DFT results

Cl diffusion along the coincidence interface of Cu(111) with β-Si3N4(0001), matched at 9:1 surface cells, rotated by 0°, Si3N4 strained by -0.3% and -0.3%
functional: DFT (r2SCAN)
remark: this method missed its lab check; an idealized interface
Cl_Cu–V_Cu pair migration barrier along [-101]: 1.61 eV
Cl_Cu–V_Cu pair migration barrier along [1-21]: 1.61 eV